compound  system  functional  remark  result
(001)-oriented anatase TiO₂ after surface hydroxylation (4.7 × 10¹⁴ terminal OH groups/cm²)  surface Ti atom (bonded to 5 O, and to N of the adsorbate; 1.5 Å below the adsorbate-free surface's top heavy atom; one of 2 alike) beside the adsorbed product of the step O-H* + Zr(NMe2)4 → O-Zr(NMe2)3* + HNMe2, coverage 0.78 × 10¹⁴ cm⁻²  HSE06 ΔSCF on r2SCAN+rVV10 geometries  its lab check passed, but had no case like this; the real surface's full reconstruction is left out; the product may have lower forms; less sure, as electrons probably drifted into a level that the hole pulls down; less sure for a transition metal in a compound  Ti 2p3/2 core-level shift with respect to the substrate line -0.43 eV
t-HfO₂ (110) slab in vacuum (P42/nmc, 6 cation layers)  top and bottom surfaces each with 1 O swapped for as many NH per 26 Å², Miller indices of the 3.6 × 3.6 × 5.2 Å cell  r2SCAN on r2SCAN+rVV10 geometries  not checked against measurements; the film left that phase as it relaxed, and what it became depends on the search; the bare film was held to its symmetry  reaction energy relative to the bare film per O replaced by NH, with NH₃ consumed and H₂O released (negative if favorable) -0.166 eV
cubic gallium arsenide  Mg(Ga)–O(As) complex, charge-state-specific ground-state geometry  r2SCAN  -  lowest diagonal component of the elastic dipole tensor in its principal axes, for charge state -1 and a Fermi level at the valence band edge (positive if it swells the crystal) -9.7 eV; P_2 (principal elastic dipole components ordered P_1 ≤ P_2 ≤ P_3, positive = expansive), q = -1, E_F = E_VBM -8.7 eV; most positive principal value of the elastic dipole tensor for charge state -1, Fermi level pinned at the VBM (positive for an expansive defect) 1.2 eV
α-cristobalite SiO2(101) with 4.9 single silanols per nm²  band of the O-H stretch of hydrogen-bonded OH bonded to Si (one mode per cell) at the reacting site before the step O-HfCl3* + H2Se → O-HfCl2(SeH)* + HCl (earlier: HfCl4 binds at O-H and loses Cl as HCl), 1.6 nm² cell  HSE06-D3(BJ)  -  average bond length for the stretching mode 0.966 Å
amorphous InGaZnO4 of low density (5.53 g/cm³)  O atom (neighbours Ga at 1.86 Å (which has 4 O), In at 2.10 Å (4 O), In at 2.14 Å (5 O)), defect-free, quenched sample 6, 1 eV broadening, energy scale calibrated to ZnO's measured peak  LAK with a full core hole on r2SCAN geometries  such values missed their lab check; a learned potential made the glass  X-ray absorption onset E_onset at the O K edge (0.25 Mb criterion) 531.71 eV; centre of gravity of the oxygen K-edge X-ray absorption spectrum over 528–548 eV 538.19 eV; energy of the 1st of 2 peaks in the oxygen K-edge X-ray absorption spectrum 534.5 eV; O K-edge absorption peak energy (2nd of 2 peaks) 537.6 eV
GaN(0001) with 0.75 ML F (relative to top-layer Ga)  ligand transfer F* + SiCl4 → Cl* + SiFCl3, which hands Cl to a top Ga atom (originally bonded to 3 N and 3 F), 1.40 nm² slab cell  rev-vdW-DF2//r2SCAN+rVV10  not checked against measurements; other bonds change too; the polar slab has an unscreened field  energy change of reaction, separated reactants to products after desorption -0.76 eV; final-state energy before desorption, relative to the separated reactants -1.41 eV; desorption energy of the volatile product 0.66 eV
CC(O)O* → CO₂* + C* on Pt(111)  -  RPBE//rev-vdW-DF2  -  activation energy from the adsorbed reactant 0.25 eV
PF₃ adsorbed on a PtSi(011) slab (axes b < a < c), Si-terminated and precovered with 12.7 Pt per nm²  slab cell with a surface area of 1.58 nm²  rev-vdW-DF2  the surface itself rearranges; the layer rearranges into a lower form than its reference; an adsorbed state may be short-lived; the layer has a lower arrangement that the search missed; the layer is metastable  Bader net charge Q_ads 0.14 e; Δφ on adsorption 0.06 eV; upper end of the adsorbate's harmonic vibrational spectrum 832 cm^-1
protonolysis reaction Nb(CH₃O)₅(g) + HCl(g) → Nb(CH₃O)₄Cl(g) + CH₃OH(g)  -  transition-state theory with Eckart tunneling on ωB97M-V//ωB97X-D3(BJ)  this method missed its lab check on rates; overstated, as the saddle lies below the reactants  log10 of the ratio of reaction rate to collision rate at 100 °C in the high-pressure limit -1.2; log10 of the ratio of reaction rate to collision rate at 200 °C in the high-pressure limit -1.9; log10 of the ratio of reaction rate to collision rate at 300 °C in the high-pressure limit -2.4; log10 of the ratio of reaction rate to collision rate at 400 °C in the high-pressure limit -2.7
reactant complex of the gas-phase ligand exchange Zr(N(CH3)2)4 + SiH2Cl2 → Zr(N(CH3)2)3Cl + SiH2ClN(CH3)2  spin singlet  ωB97M-V//ωB97X-D3(BJ)  not checked against measurements  ΔH(298 K) relative to separated reactants -49.0 kJ mol⁻¹
a-InGaZnO (In:Ga:Zn = 1:1:2)  O atom (bonded to 2 Ga and 1 Zn; 3.12 Å from the defect) at an O vacancy (charge +2; the missing O was bonded to 1 In and 2 Zn; nearest metals Zn at 2.0 Å, Zn at 2.4 Å, In at 2.7 Å, Ga at 3.1 Å and Ga at 3.5 Å)  r2SCAN  such values missed their lab check; a learned potential made the glass  ¹⁷O quadrupolar coupling constant C_Q 5.50 MHz; η (EFG) 0.42
the reaction Ir(chd)* → Ir* + chd* on Ir(211)  chd: 1,3-cyclohexadiene  harmonic transition-state theory on RPBE//rev-vdW-DF2  the barrier may be too low, as DFT didn't follow the whole path; the barrier may be far too high, as the path may not begin at the reactant's lowest pose; the saddle is mainly another motion than the bond's breaking  decadic logarithm of the forward rate coefficient in s⁻¹ at 200 °C 2.0; decadic logarithm of the forward rate coefficient in s⁻¹ at 300 °C 3.9; decadic logarithm of the forward rate coefficient in s⁻¹ at 400 °C 5.2; lg(k_rev/s⁻¹) at 300 °C, site-normalised, unit coverages 2.2